First-principles data

With r2SCAN on HSE06 geometries, we obtain for a boron–nitrogen defect pair (B_Si–N_O) in low quartz (SiO₂) (charge 0, spin 1, about C1 symmetry, nucleus: Si with 3 O at 1.59 to 1.60 Å and 1 N at 1.78 Å, 1.78 Å from the atom with the most spin) (remark: the ground state is unsure; HSE06, which gave the structure, may spread the hole too far; the isotropic part lacks core polarization) a ²⁹Si Fermi contact term of 28.6 MHz and an anisotropic ²⁹Si hyperfine constant b (A∥ = a + 2b) of -0.70 MHz.
Calculations on oxygen vacancy near the interface of (1-100)-oriented GaN with SiO₂ (within a-SiO₂, 4.3 Å beyond interface 2, first shell of 2 Si) with HSE06 (remark: one site in one model) yield a net spin magnetic moment in charge state +1 of 1 μ_B, a minimum Si–Si distance across the vacancy (q = +1) of 4.22 Å and a maximum Hirshfeld spin moment on a single atom (Si), charge state +1 of 0.66 μ_B.
With r2SCAN ΔSCF, we obtain for a vacant zirconium site (Va_Zr) in HfZrO₄ [Pc, monoclinic] (polar orthorhombic phase, Hf and Zr in alternate (001) planes, charge -4, atom: O with 1 Hf at 1.97 Å and 1 Zr at 1.98 Å, 2.2 Å from the defect) (remark: such values missed their lab check) an O 1s BE shift referenced to the same crystallographic site in the pristine host of -1.43 eV, an O 1s binding energy minus its site-averaged value in the defect-free lattice of -1.65 eV, an O 1s initial-state CLS vs. the equivalent site in defect-free bulk of -1.33 eV and a ΔEB(O 1s) due to final-state effects (vs. the same site in the pristine host) of -0.10 eV.
Calculations on wurtzite GaN doped with 8.33% B on the cation sites (fully relaxed, single Ga₄₄B₄N₄₈ SQS) with LDA (remark: the same calculation in r2SCAN+rVV10 missed its lab check) yield a high-frequency relative permittivity ε∞ perpendicular to c of 5.63 and an ε∞ parallel to c of 5.81.
Calculations on an isolated 0.84 nm thick (110) slab of RhAl [Pm-3m, cubic] (4 monolayers, 300 K, transport along [1-10]) with PBEsol + non-self-consistent spin-orbit coupling on rescaled r2SCAN geometries (remark: not checked against measurements) yield a width-normalised ballistic conductance for a chemical potential shift of -0.2 eV of 4.80 G₀/nm, a width-normalised ballistic conductance for a chemical potential shift of -0.1 eV of 4.54 G₀/nm, a width-normalised ballistic conductance for a chemical potential shift of +0.1 eV of 4.41 G₀/nm and a width-normalised ballistic conductance for a chemical potential shift of +0.2 eV of 5.23 G₀/nm.
With LDA, we obtain for perovskite-phase SrTiO₃ with La occupying 1 of the Sr sites and Al occupying 1 of the Ti sites in 4 formula units (lowest arrangement found, (001) film clamped to the lattice of SrVO3, space group P2, pseudocubic axes a ≤ b) (remark: the same calculation in PBEsol on the r2SCAN+rVV10 structure missed its lab check; for one orientation of the dopants) an optical dielectric constant along the a axis of 5.65, an ε^∞_bb of 5.79 and an optical dielectric constant along the c axis of 5.69.
With r2SCAN+rVV10//rev-vdW-DF2, we obtain for PF₂* ⟶ PF* + F* at the Ni-terminated (100) facet of δ-phase Ni₂Si (lattice constants b < a < c) (remark: not checked against measurements) a reaction energy with each species adsorbed separately of -0.14 eV.
With r2SCAN on HSE06 geometries, we obtain for an iron–vacancy defect pair (Fe_Ga–Va_N) in GaN (charge state +2, S = 2, approximately Cs symmetry) a summed spin population Σρ(Fe) of 3.67 electrons, a summed spin population Σρ(Ga) of -0.09 electrons and a summed spin population Σρ(N) of 0.42 electrons.